{"compound": "VSnS4", "space_group": "#12", "system": "uniaxial [001] strain of +1.6%", "method": "PBE+D3(BJ)", "average volume per atom [A^3/atom]": 20}
{"compound": "Cs2AuAsI6", "space_group": "P4/mmm", "system": "P4/mmm order with 67% unlike pairs", "method": "PBEsol", "average volume per atom [A^3/atom]": 38}
{"compound": "InGaAl2Se6", "space_group": "#146", "system": "-1.2% biaxial strain parallel to (0001)", "method": "PBE", "average volume per atom [A^3/atom]": 22}
{"compound": "TiWAl6", "space_group": "#123", "method": "PET-MAD-S 1.6 (machine-learned potential)", "average volume per atom [A^3/atom]": 15}
{"compound": "1T-hafnium diselenide", "system": "-3% biaxial strain parallel to (0001)", "method": "optB88-vdW", "average volume per atom [A^3/atom]": 24}
{"compound": "Sb4SeTe5", "space_group": "#1", "system": "+2% biaxial strain parallel to (100)", "method": "PET-OMat-S+D3(BJ) (machine-learned potential)", "average volume per atom [A^3/atom]": 32}
{"compound": "SiSn", "space_group": "I-4m2", "system": "at 2 GPa", "method": "PBEsol", "average volume per atom [A^3/atom]": 20}
{"compound": "Zn8S7Se", "space_group": "#156", "system": "-0.75% biaxial strain parallel to (0001)", "method": "PBE", "average volume per atom [A^3/atom]": 20}